Simulation summary

Q: What does r2SCAN with semicore states give for a Ga atom (bonded to 5 O at 1.83 to 2.25 Å) in In-Ga-Zn oxide (amorphous, 1:2:1 metal atomic ratio) (quenched, defect-free, sample ID 3) (remark: such values missed their lab check; a learned potential made the glass)?
A: The gallium-71 quadrupolar coupling C_Q is -27.6 MHz.

Q: What does HSE06 on r2SCAN geometries give for a Ga atom (bonded to 4 O; 3.71 Å from the defect) (the lower in coupling of 2 such) at interstitial H (charge -1; as H on metal; nearest metals In at 1.9 Å, In at 1.9 Å, Zn at 3.0 Å, Ga at 3.3 Å and In at 3.4 Å) in amorphous In-Ga-Zn oxide (In:Ga:Zn = 2:2:1) (remark: such values missed their lab check; a learned potential made the glass; usually not the lowest form at this charge)?
A: The gallium-71 quadrupolar coupling C_Q is -18.6 MHz.

Q: What does LAK on r2SCAN geometries give for a Ga atom (bonded to 4 O at 1.82 to 1.87 Å) in amorphous In-Ga oxide (In:Ga = 1:2) (defect-free, quenched sample 1) (remark: such values missed their lab check; a learned potential made the glass)?
A: The gallium-71 quadrupolar coupling C_Q is 17.5 MHz.

Q: What does LAK on r2SCAN geometries give for a Ga atom (bonded to 4 O and 1 H; to 4 O without the defect; 1.70 Å from the defect) at interstitial H (charge -1; as H on metal; nearest metals Zn at 1.7 Å, Ga at 1.7 Å, Zn at 2.9 Å, Zn at 3.0 Å and In at 3.3 Å) in In-Ga-Zn oxide (amorphous, 1:1:2 metal atomic ratio) (remark: such values missed their lab check; a learned potential made the glass; usually not the lowest form at this charge; includes a lasting rearrangement of the glass)?
A: The gallium-71 quadrupolar coupling C_Q is 12.0 MHz.

Q: What does DFT-r2SCAN give for a Ga atom (neighbours O at 1.75, 1.77 and 1.79 Å; nearest metal Zn at 3.19 Å; 2.48 Å from the defect) at an O vacancy (charge +2; the missing O was bonded to 2 In and 1 Ga; nearest metals In at 2.4 Å, Ga at 2.5 Å, In at 2.6 Å, Ga at 3.2 Å and In at 3.4 Å) in InGaZnO4 in a low-density amorphous state at 5.24 g/cm³ (remark: such values missed their lab check; a learned potential made the glass)?
A: The gallium-71 quadrupolar coupling C_Q is 61.9 MHz and the η_Q is 0.32.

Task: estimate the HSE06 on r2SCAN geometries result for a Ga atom (bonded to 5 O; 3.46 Å from the defect) at interstitial H (charge -1; as H on metal; nearest metals Ga at 1.6 Å, Ga at 2.8 Å, Ga at 2.9 Å, Ga at 3.0 Å and Ga at 3.2 Å) in amorphous Ga2O3 (remark: such values missed their lab check; a learned potential made the glass; usually not the lowest form at this charge).
Answer: gallium-71 quadrupolar coupling C_Q 13.3 MHz

Task: estimate the DFT-r2SCAN result for a Ga atom (bonded to 4 O; 3.58 Å from the defect) at interstitial H (charge -1; as H on metal; nearest metals Ga at 1.5 Å, In at 1.9 Å, In at 3.1 Å, Ga at 3.2 Å and Ga at 3.2 Å) in amorphous indium gallium oxide with an atomic In:Ga ratio of 1:1 (remark: such values missed their lab check; a learned potential made the glass; usually not the lowest form at this charge).
Answer: gallium-71 quadrupolar coupling C_Q 33.7 MHz and η_Q 0.44

Q: What does HSE06 on r2SCAN geometries give for a Ga atom (bonded to 4 O at 1.85 to 1.87 Å) (the higher in coupling of 2 such) in amorphous gallium zinc oxide with an atomic Ga:Zn ratio of 5:1 (quenched, defect-free, sample ID 2) (remark: such values missed their lab check; a learned potential made the glass)?
A: The gallium-71 quadrupolar coupling C_Q is 19.3 MHz.

Q: What does HSE06 on r2SCAN geometries give for a Ga atom (bonded to 4 O at 1.81 to 1.86 Å) in amorphous Ga-Zn oxide (Ga:Zn = 1:5) (defect-free, quenched sample 2) (remark: such values missed their lab check; a learned potential made the glass)?
A: The gallium-71 quadrupolar coupling C_Q is -12.8 MHz.

Task: estimate the HSE06 on r2SCAN geometries result for a Ga atom (bonded to 4 O; 3.76 Å from the defect) at an O vacancy (charge +2; the missing O was bonded to 1 Ga and 3 Zn; nearest metals Zn at 2.1 Å, Zn at 2.4 Å, Ga at 2.5 Å, Ga at 2.9 Å and Zn at 3.2 Å) in In-Ga-Zn oxide (amorphous, 1:3:6 metal atomic ratio) (remark: such values missed their lab check; a learned potential made the glass; the structure isn't a minimum in HSE06; includes a lasting rearrangement of the glass; the sign means little, as η is near 1).
Answer: gallium-71 quadrupolar coupling C_Q 20.6 MHz

Task: estimate the DFT-r2SCAN result for a Ga atom (bonded to 4 O; 3.69 Å from the defect) at an O vacancy (charge +2; the missing O was bonded to 1 In and 2 Ga; nearest metals In at 2.2 Å, Ga at 2.2 Å, Ga at 2.3 Å, In at 3.4 Å and Zn at 3.4 Å) in amorphous In-Ga-Zn oxide (In:Ga:Zn = 2:3:1) (remark: such values missed their lab check; a learned potential made the glass).
Answer: gallium-71 quadrupolar coupling C_Q -26.7 MHz and η_Q 0.51

Q: What does r2SCAN with semicore states give for a Ga atom (bonded to 4 O at 1.81 to 1.91 Å) (the lower in coupling of 2 such) in amorphous indium gallium oxide with an atomic In:Ga ratio of 3:1 (quenched, defect-free, sample ID 2) (remark: such values missed their lab check; a learned potential made the glass)?
A: The gallium-71 quadrupolar coupling C_Q is 14.2 MHz.